Al atom inserted into amorphous InGaZnO4, q = +3, EF = Eg/2 above the VBM, average of the lowest-energy sites of all cells | r2SCAN (remark: not checked against measurements; a learned potential made the glass) | E_sol (ref. bulk Al) -6.65 eV | solution energy referenced to the isolated Al atom -10.24 eV
a-SiCN:H (21 at.% H, Si46N32C26H28), one H2 molecule, lowest-energy site in one cell, centered 2.6 Å from the nearest atom of the pristine glass, shortest H–H contact 2.51 Å | r²SCAN on r²SCAN+rVV10 geometries (remark: not checked against measurements; the glass is a bond-switching model; for the intact gas, which may also react with the glass) | energy of solution from the gas phase (negative if energetically favourable) -0.06 eV
TiAlN2 in I4_1/amd, #141, substitutional tin on the nitrogen site, ordered phase of the alloy | RPBE on r²SCAN geometries (remark: not checked against measurements) | solution energy of Sn relative to bulk Sn and N2 12.27 eV
isolated Ru atom dissolved in a-SiOₓ of composition x = 1.5, in the 0 charge state, mean over the most stable site of each cell | r²SCAN+rVV10 on r²SCAN geometries (remark: not checked against measurements; the glass is a bond-switching model) | E_sol (ref. bulk Ru) 1.33 eV | solution energy referenced to the isolated Ru atom -5.34 eV
PSG with a cation fraction P/(P + Si) of 1/9 (model Si32P4O74), one Kr atom, deepest energy well in a single cell, centered 3.29 Å from the closest atom of the undisturbed matrix, with a closest contact of 3.32 Å between Kr and O | rev-vdW-DF2 on r²SCAN+rVV10 geometries (remark: not checked against measurements; the glass is a bond-switching model) | energy of solution from the gas phase (negative if energetically favourable) -0.30 eV
niobium subnitride in P-31m, #162, substitutional nickel on the nitrogen site, lowest-energy inequivalent site | PBEsol on r²SCAN geometries (remark: not checked against measurements) | solution energy of Ni relative to bulk Ni and N2 5.60 eV
an extra La atom in amorphous SiO2 with one OH group to six Si, charge +3, Fermi level at mid-gap, mean over cells' lowest sites | r2SCAN (remark: not checked against measurements; the glass is a bond-switching model) | E_sol (ref. bulk La) -1.07 eV | solution energy referenced to the isolated La atom -5.00 eV
tungsten silicide in I4/mmm, #139, substitutional lanthanum on the tungsten site | RPBE on r²SCAN geometries (remark: not checked against measurements; may not be converged with the cell's size) | La impurity formation energy, referenced to bulk La and bulk W 5.58 eV
a-SiO2 (normal density, bond-switching model), one CO molecule, deepest energy well in a single cell, centered 3.26 Å from the closest atom of the undisturbed matrix, with a closest contact of 3.13 Å between C and O | PBE0-D3(BJ) on r²SCAN+rVV10 geometries (remark: not checked against measurements; the glass is a bond-switching model) | energy of solution from the gas phase (negative if energetically favourable) -0.34 eV
amorphous sp²-bonded BN, one NH3 molecule, at one cell's lowest site, centred 2.39 Å from the nearest atom of the undisturbed glass, closest contact N to B 1.55 Å | PBE0-D3(BJ) on r²SCAN+rVV10 geometries (remark: not checked against measurements; the glass is a bond-switching model; bonds of the glass change; for the intact gas, which may also react with the glass; counted from a lower form of the glass) | energy of solution from the gas phase (negative if energetically favourable) -3.34 eV
one Ga interstitial in phosphorus-doped silica glass with one P per eight Si, q = +3, EF = Eg/2 above the VBM, average of the lowest-energy sites of all cells | DD-PBE0 on r²SCAN geometries (remark: not checked against measurements; the glass is a bond-switching model) | solution energy referenced to the isolated Ga atom 0.44 eV
amorphous Si4O5N2, one Ne atom, at one cell's lowest site, centred 2.74 Å from the nearest atom of the undisturbed glass, closest contact Ne to O 2.77 Å | PBE0-D3(BJ) on r²SCAN+rVV10 geometries (remark: not checked against measurements; a learned potential made the glass) | energy of solution from the gas phase (negative if energetically favourable) -0.05 eV
a-SiO2 (1 OH : 6 Si) with a single Ru interstitial, in the 0 charge state, mean over the most stable site of each cell | PBEsol on r²SCAN geometries (remark: not checked against measurements; the glass is a bond-switching model; this method may prefer other sites) | E_sol (ref. bulk Ru) 4.89 eV | solution energy referenced to the isolated Ru atom -2.88 eV
a-SiO2 (1 OH : 6 Si) with a single Na interstitial, q = +1, EF = Eg/2 above the VBM, average of the lowest-energy sites of all cells | PBEsol on r²SCAN geometries (remark: not checked against measurements; the glass is a bond-switching model) | E_sol (ref. bulk Na) -1.99 eV | solution energy referenced to the isolated Na atom -3.15 eV
organosilicate glass (SiCOH) with CH2 as a quarter of its bridges (modelled as Si32C16O48H32), one Kr atom, at one cell's lowest site, centred 2.76 Å from the nearest atom of the undisturbed glass, closest contact Kr to H 2.89 Å | rev-vdW-DF2 on r²SCAN+rVV10 geometries (remark: not checked against measurements; the glass is a bond-switching model) | energy of solution from the gas phase (negative if energetically favourable) -0.29 eV
added gallium atom in amorphous SiO2 of normal density made by bond switching, q = +2, EF = Eg/2 above the VBM, average of the lowest-energy sites of all cells | PBEsol on r²SCAN geometries (remark: not checked against measurements; the glass is a bond-switching model) | E_sol (ref. bulk Ga) 3.99 eV | solution energy referenced to the isolated Ga atom 0.92 eV
Ge atom inserted into amorphous SiO2, in the 0 charge state, mean over the most stable site of each cell | DD-PBE0 on r²SCAN geometries (remark: not checked against measurements; a learned potential made the glass) | solution energy referenced to the isolated Ge atom -0.89 eV
scandium trialuminide in Pm-3m, #221, oxygen trapped by the aluminum vacancy, O with 3 Al and 2 Sc neighbors, including Al vacancy formation, chemical potentials from gaseous O2 for O and the pure element for Al | PBEsol on rescaled r²SCAN geometries (remark: not checked against measurements) | energy of solution ΔE_sol (ZPE not included) -1.77 eV | solution energy including r2SCAN zero-point energy -1.75 eV
added La atom in organosilicate glass (SiCOH), methyl-to-silicon ratio 2:3, q = +1, EF = Eg/2 above the VBM, average of the lowest-energy sites of all cells | PBEsol on r²SCAN geometries (remark: not checked against measurements; the glass is a bond-switching model) | E_sol (ref. bulk La) -0.71 eV | solution energy referenced to the isolated La atom -5.46 eV
La atom inserted into amorphous Si3N4, q = +3, EF = Eg/2 above the VBM, average of the lowest-energy sites of all cells | r²SCAN+rVV10 on r²SCAN geometries (remark: not checked against measurements; a learned potential made the glass; the guest binds to a flaw of the glass in some cells) | E_sol (ref. bulk La) -0.89 eV | solution energy referenced to the isolated La atom -5.10 eV
Cu atom inserted into amorphous Y2O3, in the 0 charge state, mean over the most stable site of each cell | r²SCAN+rVV10 on r²SCAN geometries (remark: not checked against measurements; a learned potential made the glass; charge or spin leaves the guest in some cells; the glass settled further in some cells) | E_sol (ref. bulk Cu) 1.48 eV | solution energy referenced to the isolated Cu atom -2.65 eV
wolfram in Im-3m, #229, one nitrogen atom captured by a single vacancy, vacancy creation plus N insertion beside 5 W, NH3 dissociating to supply N and give off H2 | r²SCAN+rVV10 on rescaled r²SCAN geometries (remark: not checked against measurements) | energy of solution ΔE_sol (ZPE not included) 3.41 eV | solution energy including r2SCAN zero-point energy 2.99 eV
Na atom inserted into amorphous Ta2O5, q = +1, EF = Eg/2 above the VBM, average of the lowest-energy sites of all cells | r²SCAN+rVV10 on r²SCAN geometries (remark: not checked against measurements; a learned potential made the glass) | E_sol (ref. bulk Na) -3.25 eV | solution energy referenced to the isolated Na atom -4.38 eV
Cu in Fm-3m, O trapped at a vacancy, O next to 4 Cu, including the vacancy's formation, O taken from H2O with release of H2 | r2SCAN (remark: not checked against measurements) | energy of solution ΔE_sol (ZPE not included) 2.81 eV | ZPE-corrected solution energy 2.56 eV